We ran PBEsol on MoNbN2 [#123] and found that its density is 8.832 g cm⁻³, its mean nearest-neighbor separation is 2.161 angstrom, its cell parameter a is 3.071 angstrom, its lattice parameter c is 4.323 angstrom and its shortest Mo–X distance (X any atom) is 2.161 angstrom.

When WMoPt2 [Pm] (+1.5% uniaxial strain along [001]) is calculated with PBE, the computed band gap is 0.00 eV.

When TiRuCN [#160] is calculated with PET-OMAD-S (machine-learned potential), the volume per atom is 9.8 Å^3/atom.

We ran PBEsol on β-CrPO4 [#63] (biaxial ε∥ = +1.5%, (001) plane) (remark: not the ground state) and found that its hole effective mass (harmonic mean over directions) is 2.122 m0, its highest spin moment of any atom is 2.797 μB, its E(ε) − E(0) is 3.873 meV atom⁻¹ and its ⟨σ∥⟩ (tension positive) is 4.360 GPa. Experimentally, unstrained CrPO4 (β, CrVO4 type, Cmcm) has an ordered moment of 2.5 μB (for Cr, neutron diffraction).

We ran PBE+D3 on Cs2AgSbI6 [#123] (uniaxial strain ε = -0.75% along [110]) and found that its volume per atom is 44.6 Å^3/atom.

We ran PET-OMAD-S (machine-learned potential) on YScIn2N4 [#6] and found that its modulus of rigidity (Hill average) is 95.03 GPa, its Young's modulus (Voigt–Reuss–Hill average) is 241.2 GPa, its νH is 0.269, its longitudinal wave velocity of the polycrystalline aggregate is 6.607 km s⁻¹, its polycrystalline transverse sound velocity is 3.715 km s⁻¹ and its θD from the mean sound velocity is 528.2 K.

When Co2HfSi2 [I4/mmm] (at 8 GPa) is calculated with PBE, the relative volume variation is -3.765 %.

We ran PBE+D3(BJ) on ScInSe2Te [R3m] and found that its density is 5.633 g cm⁻³, its mean nearest-neighbor separation is 2.751 angstrom, its cell parameter a is 3.998 angstrom, its lattice parameter c is 28.45 angstrom and its mean Sc-site bond distance (CN = 6) is 2.753 angstrom.

When CsCl-type TiNi (at 9 GPa) is calculated with r2SCAN, the DOS near EF (about ±0.2 eV) is 1.207 states/eV per atom and the average band velocity magnitude at EF is 3.770 10⁵ m/s.

When GeSiO4 [#14] is calculated with PW91 (remark: doubtful: the differences between the cells may be largely numerical noise or rounding), the average electron effective mass is 0.36 m0.

When WO2F [#123] is calculated with PW91, the volume per atom is 14.8 Å^3/atom.

We ran PBEsol on W6Mo [#69] and found that its volume per atom is 15.6 Å^3/atom.

We ran PBE+U on Cu2HgSnS4 [#31] (remark: doubtful: it includes the strain energy of another functional's geometry) and found that its relative energy vs. the I-42m polymorph is 4.68 meV atom⁻¹.

When Ti3AlGe2 [#194] is calculated with PET-MAD-S 1.6 (machine-learned potential), the C44 is 103.0 GPa.

We ran SCAN on a freestanding sheet of ZrSnSe4 (strained -1.5% along both in-plane axes) and found that its workfunction is 6.04 eV.

When Ba2ZrNbO6 [#123] is calculated with PBEsol, the DOS near EF (about ±0.2 eV) is 0.214 states/eV per atom.